Calculated properties

Compound, System, Method, Remark, Adsorption energy (negative if bound) [eV]
SiMe3Cl adsorbed on amorphous SiO2 with 2.1 OSiMe3 and 2.1 OH per nm², associative (non-dissociative) adsorption at 0.69 nm⁻², RPBE-D3//r2SCAN+rVV10, "not checked against measurements; one small patch, and a learned potential made the glass", -0.49